| Formula | Space group | Functional | Longest Se–X distance (X = first-shell neighbor) [Å] |
|---|---|---|---|
| orthorhombic antimony triselenide | - | r2SCAN+D3(BJ) | 2.796 |
| Mg7PbSe6Te2 | #38 | PBEsol | 2.604 |